Task: estimate the DFT (r2SCAN) result for Y2Ge2O7 in P41212.
Answer: G-modulus 61 GPa and E 161 GPa

Task: estimate the r²SCAN+rVV10 result for In3Ga3Al2As8 in I-43m.
Answer: G-modulus 38 GPa and E 97 GPa

Task: estimate the DFT (r2SCAN) result for SnPdBaS4 in I4/mcm, tetragonal.
Answer: G-modulus 15 GPa and E 40 GPa

Q: What does DFT (r2SCAN) give for Ta2Mg5Li4O12 in C2, monoclinic?
A: The G-modulus is 89 GPa and the E is 217 GPa.

Task: estimate the DFT (r2SCAN) result for IrMg2B2 in P4/mbm, tetragonal.
Answer: G-modulus 85.1 GPa and E 215 GPa

Task: estimate the r²SCAN+rVV10 result for Sn4InTi3Cs in P6/mmm, hexagonal.
Answer: G-modulus 43 GPa and E 107 GPa

Task: estimate the DFT (r2SCAN) result for Ga2Be4Th5Ge2Si3 in P3m1, trigonal.
Answer: G-modulus 73 GPa and E 178 GPa

Task: estimate the DFT (r2SCAN) result for Ti2FeRh in Fm-3m.
Answer: G-modulus 70 GPa and E 185 GPa

Q: What does r²SCAN+rVV10 give for Pd2La3KTe3 in P-3m1, trigonal?
A: The G-modulus is 16 GPa and the E is 42 GPa.

Task: estimate the DFT (r2SCAN) result for bismuth dioxide in P2_1/c, monoclinic.
Answer: G-modulus 37 GPa and E 98 GPa

Task: estimate the DFT-PBEsol result for PdTa6Te in Cmcm, orthorhombic.
Answer: G-modulus 34 GPa and E 96 GPa

Q: What does r²SCAN+rVV10 give for YCaSbTe in P4/mmm, tetragonal?
A: The G-modulus is 35 GPa and the E is 86 GPa.